ordered Na0.5Li0.5C [Imm2, No. 44] by PW91 (remark: without LO-TO splitting) -> maximum zone-center phonon frequency (no LO-TO splitting) 1877 1/cm
KYTi2O6 (potassium yttrium titanium oxide) [Amm2, No. 38] by SevenNet-l3i5 (machine-learned potential) (remark: without LO-TO splitting) -> maximum zone-center phonon frequency (no LO-TO splitting) 750 1/cm